Simulation summary

| compound | system | functional | remark | result |
|---|---|---|---|---|
| amorphous SiO2 with 4.1 OH per nm² | etch step (*O)SiF3 + HCl(g) → *OH + SiClF3(g) (HCl breaking the last Si-O back bond; once the site has reacted with 2 HF), at a site where one Si atom starts bonded to F at 1.57, F at 1.57, F at 1.57, O at 1.59 Å, 1.45 nm² cell | ωB97M-V//r2SCAN+rVV10 | not checked against measurements; a better way to the gas may need less; one patch of a glass that a learned potential made; one site of one small amorphous model; the surface is metastable, as it has a lower form | E$_{des}$ of the gaseous product 0.36 eV |
| chlorinated monoclinic HfO2(-111), with 2.3 terminal Cl and 6.9 bridging Cl per nm² | etch step *HfCl2 + *O + HF(g) + H2O(g) → *HfCl2-F + *O-H + H2O(g) (HF splitting its H-F bond over HfCl2 and O, with H2O as the proton's relay), at a site where one Hf atom starts bonded to O at 1.98, O at 2.03, O at 2.06, O at 2.17, O at 2.31, Cl at 2.42, Cl at 2.73 Å, 1.31 nm² cell | RPBE//r2SCAN+rVV10 | not checked against measurements; a better way to the gas may need less; includes the strain of a crowded layer | E$_{des}$ of the gaseous product 0.02 eV |
| H-terminated Si(100)-(2×1), one H per dimer atom | etch step (*Si)SiI3 + I(g) → *Si• + SiI4(g) (I• breaking the last Si-Si back bond; once the site has reacted with 2 HI), cell area 1.18 nm² | HSE06-D3(BJ)//r2SCAN+rVV10 | not checked against measurements; its electronic state is in doubt; other bonds change too | E$_{des}$ of the gaseous product 0.75 eV |
| Ir(111) with 8.8×10¹⁴ F/cm² on its terrace | etch step *IrF4 + *F → IrF5(g) (the Ir is an adatom, and takes F from the terrace), cell area 1.02 nm² | r2SCAN+rVV10 | not checked against measurements; its electronic state is in doubt; the open-shell product is less sure | E$_{des}$ of the gaseous product 3.60 eV |
| β-Si$_{3}$N$_{4}$(0001) slab capped with 6.0 OH/nm² and 6.0 NH/nm² | etch step (*N)2(*NH)SiF + HF(g) + HF(g) → (*N)(*NH)SiF2 + *NH + HF(g) (HF breaking the Si-N back bond (to *N), with a second HF as the proton's relay), in-plane cell area of 1.50 nm² | HSE06-D3(BJ)//r2SCAN+rVV10 with a ωB97M-V cluster correction | not checked against measurements; a better way to the gas may need less; the surface is metastable, as it has a lower form | desorption energy of the gas-phase product 0.25 eV |
| Si0.5Ge0.5(100)-(2×1), with one H on each dimer atom | reaction Si-H* + SiH(NMe2)3 → Si-SiH(NMe2)2* + HNMe2 (ligand exchange on a hydrogen-ended surface), 1.22 nm² cell | RPBE//r2SCAN+rVV10 | not checked against measurements; includes a rearrangement after desorption; one random arrangement of the alloy | product desorption energy -0.81 eV |
| Mo(110) with 3.6×10¹⁴ Br/cm² on its terrace | etch step *MoBr3 + *Br → MoBr4(g) (the Mo is an adatom, and takes Br from the terrace), cell area 1.12 nm² | RPBE//r2SCAN+rVV10 | not checked against measurements; the open-shell product is less sure | E$_{des}$ of the gaseous product 3.68 eV |
| Ru(0001) with 4.0×10¹⁴ F/cm² on its terrace | etch step *RuF3 + *F → RuF4(g) (the Ru is an adatom, and takes F from the terrace), cell area 1.01 nm² | rev-vdW-DF2//r2SCAN+rVV10 | not checked against measurements; a structure isn't fully relaxed; the open-shell product is less sure | E$_{des}$ of the gaseous product 3.86 eV; desorption energy of the gaseous product from its lowest adsorbed form found 3.94 eV |
| hydroxylated α-Al2O3(0001), with 15.3 bridging OH per nm² | reaction O-H* + Mo(NtBu)2(NMe2)2 → O-Mo(NtBu)2(NMe2)* + HNMe2 (first ligand exchange), 1.37 nm² cell | ωB97M-V//r2SCAN+rVV10 | not checked against measurements; includes a rearrangement after desorption; other bonds change too | product desorption energy -0.87 eV |
| otherwise H-terminated 4H-SiC(0001) with bilayer steps | reaction SiH2Cl* + H* → SiH2* + HCl(g) (elimination from an adsorbed fragment; the group's Cl leaves with the other site's H, and its Si atom bonds to that site) at an atom of a step's edge and a top atom bonded to it (C-SiH2Cl and Si-H), surface supercell of 2.62 nm² | HSE06-D3(BJ)//r2SCAN+rVV10 | not checked against measurements | product desorption energy 0.28 eV |